We ran HSE06 on BaSr5S2Se4 [Cm] and found that its enthalpy of mixing ΔH_mix from the P-3m1 end members Ba3SSe2 and Sr3SSe2 is 8.270 meV per atom.

We ran Hartree-Fock on Ba5SrS2Se4 [C2/m] (remark: doubtful: it includes the strain energy of another functional's geometry) and found that its enthalpy of mixing ΔH_mix from the P-3m1 end members Ba3SSe2 and Sr3SSe2 is 8.506 meV per atom.